DFT results

With r²SCAN+rVV10, we obtain for a surface O atom (bonded to 2 Al, and to Al of the adsorbate; accepting an H bond from O; 0.1 Å above the adsorbate-free surface's top heavy atom) beside the adsorbed product of the step O-SiMe3* + Al2Me6 → O-Al2Me5* + SiMe4 (earlier: SiMe3(NMe2) binds at O-H and loses NMe2 as HNMe2) on hydroxylated α-Al<sub>2</sub>O<sub>3</sub>(0001) surface with 15.3 bridging OH groups per nm² (surface coverage 0.73 nm⁻²) (remark: the product may have lower forms) a shortest bond length O-Al of 1.80 Å, a longest bond length O-Al of 1.91 Å, a bond length O-Al (to the adsorbate) of 1.77 Å and a hydrogen-bond length from H to its acceptor (accepted from O) of 2.29 Å.

With PBEsol + Landauer transport, we obtain for MnP-type NiSi(010) with 7 C/nm² at its interface with another MnP-type NiSi(010) (layers listed bottom to top, close-packed directions aligned) (remark: the same calculation in r2SCAN missed its lab check on sharp joins of pure metals; an idealized interface; a lower structure may exist) a specific resistance of 2.81 fΩ m², a mean electron reflection probability of 61.5 % and a Landauer conductance per area of 0.2190 ×10¹⁵ S/m².

Calculations on the reaction Ru(EtCp)(dmpd) → C14H19Ru* + H* (by C-H scission; Ru(EtCp)(dmpd) = (2,4-dimethylpentadienyl)(ethylcyclopentadienyl)ruthenium) on bare tungsten(110) (supercell area of 1.13 nm²) with rev-vdW-DF2//r²SCAN+rVV10 (remark: r2SCAN+rVV10 missed its lab check on barriers; crowded by its periodic images; from a constrained structure, not a true saddle; the adsorbed molecule has a nearly broken bond) yield an activation barrier (from the adsorbed state) of 2.14 eV.

With HSE06, we obtain for Zr on Al's site in alpha-AlF3 (space group R-3c) (remark: this method missed its lab check) a highest stable charge of 1 e.

With r2SCAN, we obtain for an O atom (bonded to 1 In, 1 Ga and 1 Zn; 3.29 Å from the defect) at interstitial H (charge -1; as a hydroxyl; nearest metals Ga at 2.4 Å, Zn at 2.5 Å, Zn at 2.5 Å, In at 2.5 Å and Zn at 2.6 Å) in a-InGaZnO (In:Ga:Zn = 2:1:3) (remark: not checked against measurements; a learned potential made the glass; it may ionize in a larger cell; metals trap two of the electrons, and in HSE06 such forms are almost never as stable as charge +1; includes a lasting rearrangement of the glass; without the cell's charged background, about 0.2 eV higher per unit of positive charge; with the core hole its sign may differ) an initial-state O 1s binding-energy shift (relative to its element's mean in the defect-free film) of 0.01 eV and an initial-state O 1s binding-energy shift (relative to the same atom without the defect) of -0.38 eV.

Calculations on a (001)-oriented polar orthorhombic Hf<sub>0.5</sub>Zr<sub>0.5</sub>O<sub>2</sub> film (space group Pca2_1) between two short-circuited CoAl(110) electrodes (8 cation planes thick, ordered alloy, CsCl-type CoAl strained to fit the film, abrupt single-domain model, polarization counted from cubic fluorite, polarized from bottom to top, with one O moved from the film's outermost layer into the electrode at the bottom interface, one per 79 Å², neutral cell) with r²SCAN+rVV10 (remark: not checked against measurements; the electrode is strained by up to 6.9%) yield a number of electrons that the defect gives the bottom electrode's own atoms (Bader) of -0.19, a number of electrons that the defect gives the top electrode's own atoms (Bader) of -0.08, a Bader charge of the moved O of -1.43 e and a depth of the moved O past the electrode's first metal plane of 0.53 Å.

With RPBE//rev-vdW-DF2, we obtain for the reaction N2H4* → 2 NH2* on Mo(110) precovered with 8.0 O per nm² (1.12 nm² cell) (remark: any barrier to entering the layer is left out) an energy of the transition state relative to the gas-phase reactant of -0.20 eV.

With rev-vdW-DF2, we obtain for Ru_S defect in a free-standing 2H-MoS<sub>2</sub> monolayer (remark: not checked against measurements) a formation energy when neutral (from hcp Ru and α-S) of 5.01 eV.